ordered Ba₀.₅Sr₀.₅Si₂ in I4̄m2 (-0.75% (001) biaxial strain) was studied in GGA-PBEsol, where its strain component in the direction normal to (001) equals 0.270 %.
PbHfO₃ in I4/m (+1% (001) biaxial strain) was studied in GGA-PBEsol, where its strain component in the direction normal to (001) equals -0.309 %.
Within GGA-PBEsol, MgPbBi2 in P4/mmm (-2.4% biaxial strain in the (001) plane) is found to have a strain component in the direction normal to (001) of 2.823 %.
Ag₂ZnGeS₄ in I4̄ (-0.75% (001) biaxial strain) was studied in LDA, where its strain component in the direction normal to (001) equals 1.116 %.
HfZrGe₂O₈ in I4̄ (+2% (001) biaxial strain) was studied in GGA-PBE, where its strain component in the direction normal to (001) equals -1.642 %.
Within r²SCAN, La₂AgZnSb₄ in P4̄m2 (-3% (001) biaxial strain) is found to have a strain component in the direction normal to (001) of 3.254 %.
CaMnAsBi in I4/mmm (+3% biaxial strain in the (001) plane) was studied in GGA-PBE, where its strain component in the direction normal to (001) equals -2.092 %.
AgO in P42/mmc (-0.8% biaxial strain in the (001) plane) was studied in GGA-PBEsol, where its strain component in the direction normal to (001) equals 0.852 %.
Within GGA-PBE, MnO₂ in P4₂nm (+2% (001) biaxial strain) is found to have a strain component in the direction normal to (001) of -1.423 %.
YCd4PO4 in P4/mmm (+2.4% biaxial strain in the (001) plane) was studied in GGA-PBE, where its strain component in the direction normal to (001) equals -1.530 %.
BaMnSb2 in I4/mmm (+2.4% biaxial strain in the (001) plane) was studied in GGA-PBE (remark: not the ground state), where its strain component in the direction normal to (001) equals -3.470 %.
Hf₂AgCd in P4mm (-1.5% (001) biaxial strain) was studied in GGA-PBE, where its strain component in the direction normal to (001) equals 2.125 %.